First-principles data

When a (0001) slab of hexagonal tricobalt nitride [#182] (terminated by half a layer of N, with 3 Co beneath) is calculated with r²SCAN, the specific surface energy is 1.82 J/m². We ran r2SCAN+rVV10 on a (40-1) slab of monoclinic Y2SnTe4 [#12] (terminated by half a layer of Sn, with Te beneath) and found that its specific surface energy is 0.36 J/m². We ran r²SCAN on a (0001) slab of rhombohedral Mg4Pd3Au [#166] (terminated by half a layer of Au, with Mg beneath) and found that its specific surface energy is 1.17 J/m². When a (100) slab of monoclinic Ag2Te2S [#12] (Te-terminated, with Ag beneath) is calculated with r2SCAN+rVV10, the specific surface energy is 0.42 J/m². We ran r²SCAN on the (011) surface of Y6Co2Ga [Immm] (ending in half a plane of Ga over Y) and found that its specific surface energy is 1.16 J/m². When a (110) slab of monoclinic MgAu2F8 [#12] (F-terminated, with AuF beneath) is calculated with r2SCAN+rVV10, the specific surface energy is 0.49 J/m². We ran r²SCAN on the (100) surface of YbPb [P4/mmm] (ending in half a plane of Yb over Pb) and found that its specific surface energy is 0.89 J/m². When a (0001) slab of trigonal AgZnScF6 [#163] (terminated by half a layer of Ag, with 3 F beneath) is calculated with r²SCAN, the specific surface energy is 0.29 J/m². When a (10-11) slab of trigonal Sr3Te2S [#164] (terminated by half a layer of S, with Sr beneath) is calculated with r2SCAN+rVV10, the specific surface energy is 0.69 J/m². When a (011) slab of sanmartinite (zinc tungstate) (O-terminated, with Zn beneath) is calculated with r²SCAN, the specific surface energy is 0.85 J/m². When a (10-1) slab of monoclinic SrTaF7 [#11] (F-terminated, with 2 F, F, Ta, Sr and 2 F beneath) is calculated with r²SCAN, the specific surface energy is 0.39 J/m². When a (101) slab of orthorhombic ditungsten carbide [#58] (W-terminated, with C beneath) is calculated with r²SCAN, the specific surface energy is 2.46 J/m². We ran r²SCAN on a (100) slab of C15 YRh2 (terminated by half a layer of Y, with 2 Rh beneath) and found that its specific surface energy is 1.88 J/m². We ran r2SCAN+rVV10 on a (101) slab of tetragonal thallium gallium telluride [#140] (Te-terminated, with TlGa beneath) and found that its specific surface energy is 0.47 J/m². When a (100) slab of tetragonal potassium hexabromoselenate [#128] (terminated by half a layer of Br, with half a layer of Br and K2SeBr2 beneath) is calculated with r2SCAN+rVV10, the specific surface energy is 0.19 J/m². When the (01-12) surface of TbMo6S8 [R-3] (ending in S over half a plane of S and Mo) is calculated with r²SCAN, the specific surface energy is 0.74 J/m².